reaction CH3OH* → CH3* + OH* on Ru(10-15) precovered with 2.2 tmm per nm², 1.35 nm² cell, tmm: trimethylenemethane by RPBE//rev-vdW-DF2 (remark: the layer has a lower arrangement that the search missed; counts from the reactant's rearranged layer; the search may have missed a lower arrangement of the layer) -> transition-state energy relative to the gas-phase reactant 1.50 eV, coverage-induced shift of the transition-state energy from its clean-surface value, both relative to the gas phase 0.60 eV
the reaction Mo(CH2CHCH2)Cp(CO)2* → Mo(cyclo[CCHCHCHCH])(CH2CHCH2)(CO)2* + H* on Mo(321) precovered with 1.8 CH2CHCH2 per nm², 1.67 nm² cell by r²SCAN+rVV10//rev-vdW-DF2 (remark: the same calculation in rev-vdW-DF2 missed its lab check on clean surfaces' barriers; the layer rearranges into a higher form than its reference, and a lower one may exist; the search may have missed a lower arrangement of the layer) -> transition-state energy relative to the gas-phase reactant -4.88 eV, coverage-induced shift of the transition-state energy from its clean-surface value, both relative to the gas phase 0.52 eV
Rh(acac)3* → Rh(CH<sub>3</sub>C(O)CHC(CH<sub>2</sub>)O)(acac)2* + H* on Al-modified Rh(111) (Al coverage 11.4 nm⁻²), 1.57 nm² cell, acac: acetylacetonate by rev-vdW-DF2 (remark: this method missed its lab check on clean surfaces' barriers; the layer has a lower arrangement that the search missed; the surface itself rearranges; the search may have missed a lower arrangement of the layer) -> transition-state energy relative to the gas-phase reactant -2.62 eV, coverage-induced shift of the transition-state energy from its clean-surface value, both relative to the gas phase -0.58 eV